First-principles data

Crystal  Space group  Functional  Remark  Effective mass of electrons [m_e]
Rb2CdSnCl6  R-3  TASK  -  0.40
Ba2RuInO6  Fm-3m, cubic  TASK  not the ground state  1.80
MgHfSe3  R-3, rhombohedral  r²SCAN  -  0.93
TlLiCu2Br4  I222, orthorhombic  r²SCAN  -  1.03